Simulation summary

Formula  Symmetry  Theory  Bulk modulus K [GPa]
Mg2AgRh  Fm-3m  PET-OMAD-S (machine-learned potential)  94